According to r²SCAN, an In atom (bonded to 5 O; 2.62 Å from the defect) at interstitial H (charge +1; as a hydroxyl; nearest metals Ga at 2.4 Å, In at 2.6 Å, Zn at 2.8 Å, Ga at 3.2 Å and Zn at 3.3 Å) in reduced-density amorphous InGaZnO4 (ρ = 4.75 g cm⁻³) (remark: such values missed their lab check, which had only other elements; a learned potential made the glass) has a quadrupole coupling constant C_Q of ¹¹⁵In of 199 MHz and an EFG tensor asymmetry of 0.60. According to HSE06 on r2SCAN geometries, an In atom (bonded to 5 O at 2.04 to 2.40 Å) in amorphous In-Ga-Zn oxide (In:Ga:Zn = 4:2:3) (defect-free, quenched sample 4) (remark: such values missed their lab check, which had only other elements; a learned potential made the glass) has a quadrupole coupling constant C_Q of ¹¹⁵In of 280 MHz.